Calculated properties

B8O (Cm), electrons by r²SCAN with spin–orbit coupling → thermopower at 600 K for a doping level of 1e+18 cm⁻³ -683 uV/K, thermopower at 600 K for a doping level of 1e+19 cm⁻³ -486 uV/K, thermopower at 600 K for a doping level of 1e+20 cm⁻³ -291 uV/K, thermopower at 600 K for a doping level of 1e+21 cm⁻³ -118 uV/K
α-HgI2 (P4_2/nmc, #137), negative charge carriers (e⁻) by HSE06 with spin–orbit coupling → thermopower at 600 K for a doping level of 1e+18 cm⁻³ -390 uV/K, thermopower at 600 K for a doping level of 1e+19 cm⁻³ -202 uV/K, thermopower at 600 K for a doping level of 1e+20 cm⁻³ -70 uV/K
SrCuSF (P4/nmm, #129), negative charge carriers (e⁻) by r²SCAN with spin–orbit coupling → thermopower at 600 K for a doping level of 1e+18 cm⁻³ -455 uV/K, thermopower at 600 K for a doping level of 1e+19 cm⁻³ -261 uV/K, thermopower at 600 K for a doping level of 1e+20 cm⁻³ -100 uV/K
BaMg2Al2N4 (barium magnesium aluminum nitride) (Cm, #8), negative charge carriers (e⁻) by r²SCAN with spin–orbit coupling → thermopower at 600 K for a doping level of 1e+18 cm⁻³ -598 uV/K, thermopower at 600 K for a doping level of 1e+19 cm⁻³ -401 uV/K, thermopower at 600 K for a doping level of 1e+20 cm⁻³ -212 uV/K, thermopower at 600 K for a doping level of 1e+21 cm⁻³ -70 uV/K
Ba2CaPd3O6 (barium calcium palladium oxide) (Fmmm, #69), p-type transport by r²SCAN with spin–orbit coupling → thermopower at 600 K for a doping level of 1e+18 cm⁻³ 738 uV/K, thermopower at 600 K for a doping level of 1e+19 cm⁻³ 539 uV/K, thermopower at 600 K for a doping level of 1e+20 cm⁻³ 340 uV/K, thermopower at 600 K for a doping level of 1e+21 cm⁻³ 132 uV/K
CuBe2GaS4 (copper beryllium gallium sulfide) (I-42m, #121), p-type transport by HSE06 with spin–orbit coupling → thermopower at 600 K for a doping level of 1e+18 cm⁻³ 676 uV/K, thermopower at 600 K for a doping level of 1e+19 cm⁻³ 479 uV/K, thermopower at 600 K for a doping level of 1e+20 cm⁻³ 286 uV/K, thermopower at 600 K for a doping level of 1e+21 cm⁻³ 132 uV/K
La3Ga4Cl (I4/mcm), electrons by r²SCAN with spin–orbit coupling (remark: The undoped crystal's own electrons and holes change the coefficient by 10 μV/K or more up to 10²¹ per cm³ at 300 K, up to 10²¹ at 600 K and up to 10²¹ at 900 K, and the second set's often at heavier doping and lower temperature too. Those values, of which some even have their sign reversed, hang on the overlap, and on giving electrons and holes the same relaxation time. r2SCAN can close a real gap. HSE06 gives these bands no gap) → thermopower at 600 K for a doping level of 1e+18 cm⁻³ -2 uV/K, thermopower at 600 K for a doping level of 1e+19 cm⁻³ -2 uV/K, thermopower at 600 K for a doping level of 1e+20 cm⁻³ -1 uV/K, thermopower at 600 K for a doping level of 1e+21 cm⁻³ 6 uV/K
PbS3 (lead sulfide) (P2_1/m, #11), p-type transport by HSE06 with spin–orbit coupling → thermopower at 600 K for a doping level of 1e+18 cm⁻³ 470 uV/K, thermopower at 600 K for a doping level of 1e+19 cm⁻³ 285 uV/K, thermopower at 600 K for a doping level of 1e+20 cm⁻³ 119 uV/K, thermopower at 600 K for a doping level of 1e+21 cm⁻³ 55 uV/K